| crystal | symmetry | system | functional | remark | result |
|---|---|---|---|---|---|
| aluminum vanadate (AlVO4) | I-4 | antisite vanadium on the Al sublattice, growth conditions giving the lowest defect formation energy | r²SCAN with HSE06 band edges | further charges may be stable | charge-state +2 formation energy (EF at the VB maximum) -3.77 eV; charge-state +1 formation energy (EF at the VB maximum) -2.00 eV; charge-state 0 formation energy (EF at the VB maximum) 0.89 eV |
| layered perovskite lanthanum dititanate | P21 | Nb-on-Ti substitution, Wyckoff 2a (0.42, 0.55, 0.17), at the chemical potential limit that most favors the defect | r²SCAN with HSE06 band edges | further charges may be stable | charge-state +1 formation energy (EF at the VB maximum) -3.79 eV |
| barium yttrium oxide (BaY2O4) | Pnma | Ba interstitial, growth conditions giving the lowest defect formation energy | r²SCAN with HSE06 band edges | - | charge-state +2 formation energy (EF at the VB maximum) -1.31 eV |
| Sr2SmSbO6 | P21/c | V on Sb's site, in the growth that favours it most | r²SCAN with HSE06 band edges | further charges may be stable | charge-state +3 formation energy (EF at the VB maximum) -0.31 eV; charge-state +1 formation energy (EF at the VB maximum) 0.47 eV; charge-state 0 formation energy (EF at the VB maximum) 1.53 eV; charge-state -1 formation energy (EF at the VB maximum) 4.87 eV; charge-state -2 formation energy (EF at the VB maximum) 9.11 eV |
| K2NiF4-type strontium orthotitanate | - | O interstitial, growth conditions giving the lowest defect formation energy | r²SCAN with HSE06 band edges | further charges may be stable | charge-state +1 formation energy (EF at the VB maximum) 0.86 eV |
| TiSr2O3F2 | P4/nmm | Al-on-Ti substitution, growth conditions giving the lowest defect formation energy | r²SCAN with HSE06 band edges | further charges may be stable | charge-state 0 formation energy (EF at the VB maximum) 1.25 eV |
| Bi2BaO6 | P-31m | W-on-Bi substitution, in equilibrium with the host's decomposition products | r²SCAN with HSE06 band edges | - | charge-state +1 formation energy (EF at the VB maximum) -0.96 eV |
| thorium nitride bromide (ThNBr) | P4/nmm | Th interstitial, growth conditions giving the lowest defect formation energy | r²SCAN+rVV10 with HSE06 band edges | - | charge-state +4 formation energy (EF at the VB maximum) -1.33 eV; charge-state +3 formation energy (EF at the VB maximum) -0.02 eV |
| WIn6O12 | R-3 | W vacancy, growth conditions giving the lowest defect formation energy | r²SCAN with HSE06 band edges | - | charge-state +4 formation energy (EF at the VB maximum) 1.63 eV; charge-state +3 formation energy (EF at the VB maximum) 3.04 eV; charge-state +2 formation energy (EF at the VB maximum) 4.84 eV; charge-state +1 formation energy (EF at the VB maximum) 6.72 eV; charge-state -1 formation energy (EF at the VB maximum) 10.14 eV; charge-state -2 formation energy (EF at the VB maximum) 12.53 eV |
| VNaO2F2 | P21 | antisite vanadium on the Na sublattice, growth conditions giving the lowest defect formation energy | r²SCAN with HSE06 band edges | further charges may be stable | charge-state +3 formation energy (EF at the VB maximum) -6.63 eV; charge-state +2 formation energy (EF at the VB maximum) -4.38 eV |
| WScN3 | P21/m | antisite W on the Sc sublattice, in equilibrium with the host's decomposition products | r²SCAN with HSE06 band edges | - | charge-state +1 formation energy (EF at the VB maximum) -0.30 eV |
| ceria (CeO2) | Fm-3m | Nb on Ce's site, in the growth that favours it most | r²SCAN with HSE06 band edges | further charges may be stable | charge-state +1 formation energy (EF at the VB maximum) -1.85 eV |
| SnHgAg2Te2S2 | C2 | Gd-on-Hg substitution, growth conditions giving the lowest defect formation energy | r²SCAN+rVV10 with HSE06 band edges | - | charge-state +1 formation energy (EF at the VB maximum) 1.29 eV; charge-state 0 formation energy (EF at the VB maximum) 1.94 eV; charge-state -1 formation energy (EF at the VB maximum) 3.10 eV |
| BaHf2O5 | C2/m | interstitial Ba, in the growth that favours it most | r²SCAN with HSE06 band edges | further charges may be stable | charge-state +2 formation energy (EF at the VB maximum) -4.66 eV |
| orthorhombic perovskite scandium aluminate | - | Sc interstitial, growth conditions giving the lowest defect formation energy | r²SCAN with HSE06 band edges | further charges may be stable | charge-state +3 formation energy (EF at the VB maximum) -5.38 eV; charge-state +2 formation energy (EF at the VB maximum) -0.70 eV |
| HgMg2Te3 | Cc | H interstitial, growth conditions giving the lowest defect formation energy | r²SCAN+rVV10 with HSE06 band edges | - | charge-state +1 formation energy (EF at the VB maximum) 0.58 eV |